DFT results

[r2SCAN] Sr2Pt2Cd (Immm): resistivity–mean free path product along the worst axis = 24.5 ×10⁻¹⁶ Ω m²
[r2SCAN] Hf5Zr2Co2Pd (P4/mbm): resistivity–mean free path product along the worst axis = 29.3 ×10⁻¹⁶ Ω m²
[r2SCAN] Pt2AgIn4 (R-3m): resistivity–mean free path product along the worst axis = 19.1 ×10⁻¹⁶ Ω m²
[r2SCAN] LaAg6Zn2 (P4/mmm): resistivity–mean free path product along the worst axis = 18.2 ×10⁻¹⁶ Ω m²
[r2SCAN+rVV10] Sr2In2Bi3 (C2/m): resistivity–mean free path product along the worst axis = 229 ×10⁻¹⁶ Ω m²
[r2SCAN] IrZnSn4 (C2/m): resistivity–mean free path product along the worst axis = 35.6 ×10⁻¹⁶ Ω m²
[r2SCAN] LaZn2 (P6/mmm): resistivity–mean free path product along the worst axis = 14.1 ×10⁻¹⁶ Ω m², degree of transport spin polarisation = 9 %
[r2SCAN] Mg2Ga6Al (Amm2): resistivity–mean free path product along the worst axis = 11.5 ×10⁻¹⁶ Ω m²
[r2SCAN] FeCoGe4 (Cmmm): resistivity–mean free path product along the worst axis = 45.3 ×10⁻¹⁶ Ω m², degree of transport spin polarisation = 99 %
[r2SCAN] SmPdHg (P-62m): resistivity–mean free path product along the worst axis = 23.4 ×10⁻¹⁶ Ω m²
[r2SCAN] IrPd7Pt4 (P-3m1): resistivity–mean free path product along the worst axis = 11.6 ×10⁻¹⁶ Ω m², degree of transport spin polarisation = -4 %
[r2SCAN] Pd4Pt5 (Immm): resistivity–mean free path product along the worst axis = 5.26 ×10⁻¹⁶ Ω m², degree of transport spin polarisation = -6 %